According to DFT (LDA), ScGaAl₂O₆ in R3 has a mean atomic volume of 9 A^3/atom.
According to DFT-PBEsol, Cl at the O position (next to 2 Zn) in Sn₃ZnO₄ in Pmm2 (substitution level 1/16) (remark: doubtful) has a total spin moment per cell of 0.110 Bohr magnetons and a largest local spin magnetic moment μ_spin of 0.016 Bohr magnetons.
According to PBE+U, the anatase TiO₂ (110) surface (thickness t = 4.0 Å) (remark: doubtful: it includes the strain energy of another functional's geometry) has a surface energy σ of 1.7 J/m2. When TiO2 (anatase, I41/amd) is measured, the mean surface energy is 0.7 J/m².
According to GFN1-xTB (tight binding), Ga at the Si position (next to 4 Ge) in Ge₃Si₂C in P3m1 (substitution level 1/8) has a mean density of states in a window of roughly ±0.4 eV centred on E_F of 0.165 states/eV per atom.